5-layer stack of WSe2 in AbA BcB CbC BaB AbA stacking, stacking order: bottom → top, anions: uppercase by rev-vdW-DF2 with spin-orbit coupling (remark: not checked against measurements) -> ΔV (electrostatic potential averaged over atomic sites, layer 2 − layer 1, counted from the bottom) -41.7 mV, ΔV (electrostatic potential averaged over atomic sites, layer 3 − layer 2, counted from the bottom) -1.8 mV, ΔV (electrostatic potential averaged over atomic sites, layer 4 − layer 3, counted from the bottom) -51.1 mV, ΔV (electrostatic potential averaged over atomic sites, layer 5 − layer 4, counted from the bottom) -10.7 mV
a 4-layer stack of MoS2 in AbA BcB CaC AbA stacking, sites lettered from the bottom, anions in capitals by r²SCAN+rVV10 (remark: not checked against measurements) -> ΔV (electrostatic potential averaged over atomic sites, layer 2 − layer 1, counted from the bottom) -46.9 mV, sheet density of electrons donated by layer 1 to layer 2 above 1.68 ×10¹² cm⁻², ΔV (electrostatic potential averaged over atomic sites, layer 3 − layer 2, counted from the bottom) -56.2 mV, sheet density of electrons donated by layer 2 to layer 3 above 1.76 ×10¹² cm⁻², ΔV (electrostatic potential averaged over atomic sites, layer 4 − layer 3, counted from the bottom) -62.4 mV, sheet density of electrons donated by layer 3 to layer 4 above 1.78 ×10¹² cm⁻²
AbA/CaC/AcA/CaC-stacked 4-layer WS2, stacking order: bottom → top, anions: uppercase by optB86b-vdW (remark: not checked against measurements) -> ΔV (electrostatic potential averaged over atomic sites, layer 2 − layer 1, counted from the bottom) 63.9 mV, ΔV (electrostatic potential averaged over atomic sites, layer 3 − layer 2, counted from the bottom) -0.2 mV, ΔV (electrostatic potential averaged over atomic sites, layer 4 − layer 3, counted from the bottom) -7.2 mV